amorphous InGaZnO4, O atom (bonded to 1 In and 3 Ga; 2.63 Å from the defect) (the higher in coupling of 2 such) at interstitial H (charge +1; as a hydroxyl; nearest metals Ga at 2.3 Å, In at 2.6 Å, Ga at 2.6 Å, Zn at 2.7 Å and Ga at 2.9 Å) by LAK on r²SCAN geometries (remark: such values missed their lab check; a learned potential made the glass) → electric quadrupole coupling constant C_Q of the O-17 nucleus 2.50 MHz